DFT results

In2GeSiO7 (space group Cm)
functional: PBEsol
cell length a: 6.580 Å
b-axis length: 8.747 Å
lattice parameter c: 4.843 Å
volumetric mass density: 5.388 g/cm^3
mean NN distance: 1.761 Å
angle between the a and c axes of the conventional cell: 102.0 degrees

NbMg2 (space group Fddd)
functional: PBEsol
atomic volume: 21.2 Å³ per atom

CaCuVF6 (space group P-31c)
functional: PBE+U
highest spin moment of any atom: 1.990 μ_B

OsFeLi4O6 (space group C2)
functional: PBE+U
computed Eg sampled on the k-grid (possibly larger than the full-zone gap, set to 0 when less than 0.1 eV): 0.65 eV

Zr3HfO8 (space group P1)
functional: PBE
electron effective mass m*: 1.48 m_e

PbSnAs2 (space group R3m)
functional: PBE+D3(BJ)
remark: doubtful: the gap is so narrow that the bands may be crossed or inverted
computed band gap: 0.12 eV

Sn3S4Se2 (space group P-3m1), 33% unlike-species pairs, P-3m1 ordering
functional: PBE+D3(BJ)
atomic volume: 23.4 Å³ per atom

ZrS2, sheet, +4.8% uniaxial strain in its plane, at right angles to a shortest lattice vector, other dimensions held
functional: PBEsol
CBM depth below vacuum: 5.25 eV

CdZnSc4O8 (space group F-43m)
functional: RPBE
electron effective mass m*: 0.38 m_e

PbSrSn2O6 (space group P4/mmm)
functional: r2SCAN
shear modulus (VRH average): 96.97 GPa
VRH Young's modulus: 244.2 GPa
elastic tensor component C11: 313.3 GPa
elastic tensor component C12: 96.41 GPa
elastic tensor component C13: 96.35 GPa

HfSiO4 (space group F-43m), (001)-plane biaxial strain: -1.6%
functional: HSE06@PBE
computed band gap: 6.35 eV
lab value: unstrained HfSiO4 (amorphous): band gap 6.0 eV

HgCd4Mg3Se8 (space group Pm), (010)-plane biaxial strain: +2%
functional: B3LYP
computed band gap: 2.06 eV

AlPt2Mn (space group Fm-3m)
functional: PBE
atomic volume: 14.9 Å³ per atom

WSnO5 (space group I4mm)
functional: PET-OMat-S (machine-learned potential)
softest optical mode frequency at q = 0 (negative if unstable): -149.0 1/cm

AlSrGeH (space group P3m1)
functional: RPBE
computed band gap: 0.78 eV

CrNbTa4C4 (space group C2/m)
functional: PBE
volumetric mass density: 12.20 g/cm^3
mean NN distance: 2.155 Å
cell length a: 14.81 Å
b-axis length: 3.143 Å
lattice parameter c: 5.405 Å
angle between the a and c axes of the conventional cell: 97.18 degrees

Cd2PbS2Se (space group P3m1)
functional: LDA
electron effective mass m*: 0.24 m_e

Ti2PbSiO6 (space group P4/mmm)
functional: MACE-MPA-0 (machine-learned potential)
atomic volume: 12.1 Å³ per atom

Al2GaP3 (space group I-4m2), (100)-plane biaxial strain: -1%
functional: PBEsol
atomic volume: 20.1 Å³ per atom

MoW3Te8 (space group P-6m2), uniaxial [11-20] strain of -2.4%
functional: HSE06@PBE
computed Eg (direct): 1.527 eV

Sn3Si5 (space group Cm)
functional: PET-MAD-S 1.6 (machine-learned potential)
formation energy from the elements: 0.13 eV per atom

PdBrCl (space group Cc), uniaxial [100] strain of +2%
functional: rev-vdW-DF2
electron effective mass m*: 0.67 m_e

LiNa5S6 (space group Amm2)
functional: PET-MAD-S 1.6 (machine-learned potential)
softest optical mode frequency at q = 0 (negative if unstable): 41.04 1/cm

Ti2SrBaO6 (space group Cmmm), using the BaSrHf2O6 cell parameters
functional: PBE
remark: doubtful
electron effective mass m*: 0.68 m_e